First-principles data

Calculations on MgFeGe (P4/nmm) with DFT (r2SCAN) yield a modulus of rigidity (G) of 46 GPa and a Young's modulus of 118 GPa.

Calculations on NiTi2O5 (Cmcm) with r2SCAN+U yield a modulus of rigidity (G) of 75 GPa and a Young's modulus of 197 GPa.